Hf0.5Zr0.5O2/SiO2/(001) Si heterostructure, Zr atom (bonded to 6 O at 1.95 to 2.33 Å; 2.1 Å from the defect's centre; 0.3 Å into the amorphous SiO2 from the SiO2/Hf0.5Zr0.5O2 interface nearest the channel's lower face) at an O vacancy (charge +1; spin moment 1 μB; 0.1 Å into the amorphous SiO2 from the SiO2/Hf0.5Zr0.5O2 interface nearest the channel's lower face) in a stack | HSE06 hybrid DFT (remark: one small model of the interface) | intrinsic-atomic-orbital (IAO) charge of Zr (ground state) 1.56 e
all-amorphous ZrO2-on-SiO2 stack, Zr atom (bonded to 1 H at 1.81 Å and 5 O at 2.06 to 2.31 Å; bonded to the added H; 1.0 Å into the amorphous ZrO2 from the interface) at interstitial H (charge -1; 0.4 Å into the amorphous SiO2 from the interface) in a stack | HSE06 hybrid DFT (remark: one small model of the interface; includes a wider rearrangement of the stack) | intrinsic-atomic-orbital (IAO) charge of Zr (ground state) 1.48 e